Simulation summary

- monoclinic ZrO2 (P21/c), Al on Zr's site next to Ge on Zr's site, charge 0, spin 1/2, about C1 symmetry, nucleus: Zr with 7 O at 2.03 to 2.29 Å, 2.21 Å from the atom with the most spin: DD-PBE0 on HSE06 geometries (remark: a lower, rearranged state exists; the isotropic part is numerically unsure by about 3 MHz; the isotropic part lacks core polarization) ⁹¹Zr Fermi contact term A_iso 3.44 MHz